DFT results

[r²SCAN+D4] HfZrSe2S4 in Pm: holes' least distance to the next band, among the states near their edge = 0.31 eV, hole mass in the lightest direction = 0.66 mₑ, holes' distance to the next band at their edge = 0.34 eV, mean electron mass within the layers = 0.19 mₑ
[r2SCAN] wurtzite silver(I) iodide: density = 5.48 g/cm³, energy above competing phases = -82 meV/atom, cohesive energy = 2.37 eV/atom; vs experimental value: density 5.683 g/cm³ (α (hexagonal), 303 K); AgI (phase not stated): cohesive energy 109 kcal/mol
[r²SCAN+rVV10, averaged at 300 K] In₄Cd₅Ag₂Se₁₂ in I4̄: mean hole mass = 0.95 mₑ
[PBEsol] ScCdRbSe₃ in Cmcm: electronic permittivity = 6.61, lowest optical vibration at Γ = 40 cm⁻¹, highest vibration at Γ, with the longitudinal shift = 262 cm⁻¹, total width of the hyperbolic ranges = 164 cm⁻¹, lowest polar vibration = 54 cm⁻¹
[r²SCAN+rVV10] MnSn2F6 in Fmm2: net magnetic moment = 0.00 μB/atom
[r²SCAN+rVV10] Hg₂Sb₃Br in C2/c: net magnetic moment = 0.00 μB/atom
[r2SCAN] Zn4BAsO4 in I-4: density = 5.78 g/cm³, energy above competing phases = 201 meV/atom, cohesive energy = 3.97 eV/atom
[r2SCAN] SnNb₄HfC₄ in R3m: density = 8.94 g/cm³, energy above competing phases = 8 meV/atom, cohesive energy = 7.28 eV/atom, states at Fermi level = 0.32 per eV per atom